Computed values

Compound & System & Method & Remark & Transition level above valence band of 4H-SiC (+1/0) [eV] \\
\hline
C on Si's site with added F near the interface of SiO2 on the polar faces of 4H-SiC & 0.8 Å into the 4H-SiC from interface 1, the Si face, (0001), of 4H-SiC against SiO2 & HISS & one site in one model; the same calculation in HSE06 missed its lab check & 1.72 \\